## BiBeLi (P6₃/mmc)
GW (G₀W₀@PBE) results
theoretical energy gap: 1.21 eV

## VCdKF₇ (Cmcm)
r²SCAN results
magnetic moment: 0.10 μB/atom

## Fe₃Mn (C2/m), uniaxial [001] strain of +4.5%, laterally clamped
PET-OMat-S (machine-learned potential) results
remark: doubtful
strain-induced change in total energy: 11.71 meV atom⁻¹
uniaxial tensile stress (negative in compression): 7.940 GPa

## ReVS₃Se (P3m1), cell parameters taken from SnReS₃Se
HSE06 results
theoretical energy gap: 0.00 eV

## Ba₂FeNbO₆ (barium ferroniobate) (P4/mmm)
PBEsol results
remark: not the ground state; without LO-TO splitting
ω_max(Γ): 601 cm-1

## TaNb2W3C5 (Cm), -2% biaxial strain in the (010) plane
MACE-MPA-0 (machine-learned potential) results
mean atomic volume: 11.6 Å^3/atom

## Hf3Zr3C4 (P3m1)
PBEsol results
mean atomic volume: 15.1 Å^3/atom

## Pd₂CoTi₃Ge₃ (Amm2)
PBE results
formation enthalpy: -0.64 eV atom⁻¹

## Cs3Rb2Br2I3 (I4/mmm), +2.4% uniaxial strain along [001], other dimensions held
PBEsol results
theoretical direct gap Eg,dir: 3.608 eV

## Hf3N4 (I-43d)
PBEsol results
unit-cell parameter a: 7.507 Å
mass density: 9.288 g cm⁻³
mean distance to the closest neighbouring atom: 2.042 Å
minimum first-shell distance around N: 2.042 Å
maximum distance from N to its first-shell neighbors: 2.042 Å
measured: Hf3N4 (cubic (c-Hf3N4), I-43d): density 13.06 g/cm³

## MgO, sheet
PBE+SOC results
ionization potential: 4.93 eV

## Zn₂Cd₃MgS₆ (P3m1), uniaxial [11̄00] strain of +1.5%, laterally clamped
PBE results
strain-induced change in total energy: 1.216 meV atom⁻¹
uniaxial tensile stress (negative in compression): 1.280 GPa

## GaIn₃P₂As₂ (Cm), under biaxial strain of +2% in the (001) plane
PBE results
maximum distance from Ga to its first-shell neighbors: 2.528 Å
strain perpendicular to the (001) plane: -1.702 %

## Li2SnWO6 (P4/m)
PET-OMAD-S (machine-learned potential) results
remark: without LO-TO splitting
ω_max(Γ): 860 cm-1

## ordered W₀.₂₅Mo₀.₇₅S₂ (Imm2)
MACE-MPA-0+D3(BJ) (machine-learned potential) results
shear modulus (VRH average): 42.74 GPa
Young's modulus (Voigt–Reuss–Hill average): 107.5 GPa

## ordered AlAs₀.₅P₀.₅ (P3m1), under biaxial strain of +1.5% in the (101̄0) plane
GW (G₀W₀@PBE) results
theoretical direct gap Eg,dir: 2.452 eV